DFT results

Within GFN1-xTB (tight binding), Mo4S3Se5 (Pm) (+1% uniaxial strain along [100], other dimensions held) (remark: doubtful: it relaxed to a cell whose proportions differ from the given one's by over 8%) is found to have a calculated band gap of 0.9 eV.

Pb₃Si₃C₂ (P3m1) was studied in PBEsol, where its volume equals 19 Å³ per atom.

cubic LaAlO3 (Pm-3m) was studied in PBEsol, where its calculated band gap equals 3.4 eV. Experiment gives LaAlO3 (amorphous) a band gap of 5.6 eV.

Ga₆AlSb₇ (Imm2) (at 6 gigapascals) was studied in LAK, where its hole mass (harmonic mean over directions) equals 0.120 m_e.

cubic zirconium(III) nitride was studied in PBE (remark: without LO-TO splitting), where its highest zone-center phonon equals 476 cm⁻¹.

Within PBE, wurtzite beryllium selenide is found to have a volume of 17 Å³ per atom.

Li2AgHF2 (P-3m1) was studied in PBEsol, where its volume equals 10 Å³ per atom.

Within PBEsol, CoNi₂Al₃ (P2₁/m) is found to have a lattice constant a of 4.935 Å, a lattice constant b of 4.019 Å, a lattice constant c of 7.009 Å, a density of 6.146 g/cm³, a mean distance to the nearest neighbour of 2.453 Å and a β of the conventional cell of 90.37 °.

Within PBE, CoAl (Pm-3m) (on the lattice of RuAl) is found to have a density of states within about 0.2 eV of the Fermi level of 0.577 states/eV per atom, a mean Fermi velocity of 2.671 10⁵ m/s and a largest spin moment on one atom of 0.043 μB.

hcp Mg (P63/mmc) (at 4 GPa) was studied in RPBE+D3 (remark: doubtful), where its mean Fermi velocity equals 8.937 10⁵ m/s.

Within PBE, TbMn₆Pb₆ (P6/mmm) is found to have a volume of 21 Å³ per atom.

Within PBE, HgCdSeTe (R3m) is found to have a volume of 33 Å³ per atom.